{"formula": "tetragonal Ta2SrLi2O7", "sg": "I4/mmm", "xc": "HSE06", "formation enthalpy [eV/atom]": -2.90}
{"formula": "rhombohedral AgCdN3O6", "sg": "R3", "xc": "r2SCAN", "formation enthalpy [eV/atom]": -0.32}
{"formula": "hexagonal CsC8", "sg": "P6/mmm", "xc": "r2SCAN", "formation enthalpy [eV/atom]": -0.08, "experiment": "CsC8 (phase not stated): formation enthalpy -20.2 kcal/mol (298 K)"}
{"formula": "tetragonal Ru2NaAs2", "sg": "I4/mmm", "xc": "r2SCAN+rVV10", "formation enthalpy [eV/atom]": -0.40}
{"formula": "malayaite (SnCaSiO5)", "xc": "r2SCAN+rVV10", "formation enthalpy [eV/atom]": -2.81}
{"formula": "trigonal BeSb2", "sg": "P-3m1", "xc": "r2SCAN+rVV10", "formation enthalpy [eV/atom]": 0.11}
{"formula": "Re2O5(OH)", "sg": "Amm2", "xc": "r2SCAN", "formation enthalpy [eV/atom]": -1.59}
{"formula": "tetragonal CsBrClF", "sg": "P4mm", "xc": "r2SCAN", "formation enthalpy [eV/atom]": -1.57}